HfSiSe (space group P4/nmm) by r2SCAN → principal component of the electric field gradient at the selenium site -2.70 ×10²¹ V/m², EFG asymmetry parameter η at the Se site 0.00
Hf2Au6Ga (space group C2/m, #12) by r2SCAN → interband ε2 averaged over 800–2500 nm 34
Ac(OH)Br2 (space group P21/m, #11) by r2SCAN+rVV10 shifted to the HSE06 gap → RI (long-wavelength limit) 1.91, ε_inf 3.64, index of refraction at 589 nm 1.94, zero-frequency electronic birefringence Δn(0) 0.022, Δn at 589 nm 0.022, constringence 38
CuAl2 (space group Pnma, #62) by r2SCAN → heat of formation -0.10 eV/atom; vs experimental value: CuAl2 (I4/mcm): formation enthalpy -0.141 eV/atom (298 K)
MgGaRhO4 (space group Imma, #74) by r2SCAN → electron effective mass me* along the a direction 0.52 m_0, effective mass of electrons along the crystallographic c axis 0.55 m_0, me* along b 0.61 m_0
C9H11BrN2O4 (space group P21, #4) by r2SCAN+rVV10 → V/N 10.1 A^3/atom
NaLuBeSe3 (space group Cmcm, #63) by r2SCAN shifted to the HSE06 gap → RI (long-wavelength limit) 2.34, ε_inf 5.45, index of refraction at 589 nm 2.46, zero-frequency electronic birefringence Δn(0) 0.121, Δn at 589 nm 0.162, constringence 14
Sc3Co8Ge (space group R3m, #160) by r2SCAN+SOC → magnetic anisotropy energy density 0.19 MJ/m³, magnetocrystalline anisotropy energy 0.024 meV per magnetic atom, magnetocrystalline anisotropy field μ₀H_A 0.60 T, hardness parameter κ 0.61, theoretical maximum energy product 126 kJ/m³, spin contribution to the magnetization 0.80 T
LaMg4Cu2 (space group P42/mnm, #136) by r2SCAN → principal component of the electric field gradient at the lanthanum site -3.98 ×10²¹ V/m², EFG asymmetry parameter η at the La site 0.79, magnitude of e²qQ/h at the La site 19.8 MHz, highest ν_NQR(La) 3.97 MHz, principal component of the electric field gradient at the magnesium site 0.87 ×10²¹ V/m², EFG asymmetry parameter η at the Mg site 0.17
C13H13BrO3S (space group P-1, #2) by r2SCAN+rVV10 shifted to the HSE06 gap → refractive index approximately perpendicular to (001) at a wavelength of 589 nm 1.63, index of refraction at 7° to the a-axis for a wavelength of 589 nm 1.82, refractive index for 589 nm light polarised at an angle of 22° to the b-axis 1.97
Sc2Te3 (space group Immm, #71) by r2SCAN+rVV10 → principal component of the electric field gradient at the scandium site 1.03 ×10²¹ V/m², EFG asymmetry parameter η at the Sc site 0.31, magnitude of e²qQ/h at the Sc site 5.48 MHz, highest ν_NQR(Sc) 1.16 MHz
V7Ge (space group Pm-3, #200) by r2SCAN → principal component of the electric field gradient at the germanium site 0.00 ×10²¹ V/m²
TlBi3O4Cl2 (space group Amm2) by r2SCAN+rVV10 → electron DOS effective mass 0.38 m_0, CB effective density of states at 300 K 5.9e+18 cm⁻³, energy separation between the two lowest conduction bands 0.96 eV, effective mass (holes) 2.2 m_0, hole density-of-states effective mass 4.5 m_0, effective valence band density of states (300 K) 2.4e+20 cm⁻³
Ba2BiCu4O8 (space group Cmmm) by r2SCAN → logarithmic volume derivative of the magnetic moment -0.17, bulk modulus −V(∂P/∂V) 112 GPa
BaSrGeO4 (space group P21/m, #11) by r2SCAN+SOC → spin splitting of the valence band 0.00 meV, spin-splitting coefficient αVB 0.00 eV Å, spin-splitting energy ΔE (CB) 0.00 meV, conduction band spin splitting parameter αc 0.00 eV Å
Ca3MgNi8 (space group R3m, #160) by r2SCAN → worst-axis ρ0λ 19.6 ×10⁻¹⁶ Ω m², spin polarization P of the electric current -5 %